Gd-doped tetragonal (P42/nmc) Hf0.5Zr0.5O2 with Gd on 6.25% of cation sites and compensating vacancies on 1.56% of O sites, in-plane cell vectors of the polar phase's (111) plane scaled by +1% biaxial strain, own orientation of lowest energy, one special quasi-random Hf15Zr15Gd2O63 cell by LDA (remark: the same calculation in r2SCAN+rVV10 missed its lab check; the tetragonal cell is distorted, and is tetragonal only on average) => direction-averaged clamped-strain static permittivity 40.4, static permittivity normal to the film at fixed strain, with its fourfold axis at about 55° to the film's normal 32.9, lowest principal static dielectric constant at constant strain 22.5, intermediate principal static dielectric constant (strain-clamped) 39.7, highest principal component of the static clamped-strain permittivity 58.9
4H-carborundum (space group No. 186), W_i defect, total spin moment of 0 μB in the +4 charge state and 1 μB in the +3 charge state by DD-r2SCAN + one-dimensional multiphonon theory with HSE06 coupling (remark: an unsure charge correction; the repulsion is overstated; such values missed their lab check badly, and real capture can be far faster) => hole trapping cross-section at 300 K, direct multiphonon mechanism, trap charge +3 before capture 1.6e-23 cm²
Si3Ge (P-4m2) with a substitutional B concentration of 7.5×10²⁰/cm³ (6.25% of Ge lattice sites), ordered alloy, periodically repeated neutral dopants, lattice constants fixed at the undoped r2SCAN values, no SOC by r²SCAN (remark: not checked against measurements) => εv − εF for the undoped host with a jellium background at matched hole concentration 0.284 eV
GaN (10-10) face with all top gallium sites singly occupied by NH2 and all top nitrogen sites singly occupied by hydrogen, O atom (in ClMoO2; bonded to Mo) of the adsorbed product of the step N-H* + MoO2Cl2 → N-MoO2Cl* + HCl, 1.01 nm⁻² coverage by r2SCAN ΔSCF on r2SCAN+rVV10 geometries (remark: not checked against measurements; the product may have lower forms; less sure, as electrons probably drifted into a level that the hole pulls down) => O 1s XPS chemical shift referenced to the O atom bonded to Mo in the free MoO2Cl2 molecule -3.63 eV, O 1s final-state shift (screening part only) vs. Mo-bonded O in MoO2Cl2(g) -1.48 eV
SiH2I* → SiHI* + H* on the Si-terminated tetragonal WSi2(112) surface by optB88-vdW//rev-vdW-DF2 (remark: the same calculation in rev-vdW-DF2 missed its lab check) => forward activation barrier from the adsorbed reactant 0.53 eV
adsorbate-free CoSi2(111) cut to expose an intact Si-Co-Si sandwich layer, C atom (in CO; bonded to O, and to Co of the surface) of reacted Co(CO)3(NO) (split into C2CoNO3 (on Co and Si) and CO (on Co)), 0.91 nm⁻² coverage by RPBE ΔSCF on r2SCAN+rVV10 geometries (remark: not checked against measurements; other products may be lower) => carbon 1s binding energy plus the work function of the adsorbate-free surface, relative to the 1s binding energy of carbon bonded to oxygen and cobalt in Co(CO)3(NO) vapor -2.62 eV
Ti impurity in a Σ3 [1-10](112) symmetric tilt boundary of FCC Cu, solute coverage 1.6 atoms/nm² by RPBE (remark: the same calculation in r2SCAN missed its lab check) => lowest segregation energy E_seg,min with respect to the most stable solute site in bulk Cu (negative if bound) -0.16 eV
N vacancy in the interfacial region of pseudomorphic Al0.25Ga0.75N on GaN(0001), 4.1 Å into the Al0.25Ga0.75N from interface 2, the N face, (000-1), of GaN against Al0.25Ga0.75N, at a site bonded to 1 Al + 3 Ga by r²SCAN (remark: one site in one model; the same calculation in HSE06 missed its lab check) => effective electron correlation energy, U_eff, of the defect in charge state +2 -0.02 eV, effective electron correlation energy, U_eff, of the defect in charge state +1 2.59 eV, effective electron correlation energy, U_eff, of the defect in charge state 0 0.27 eV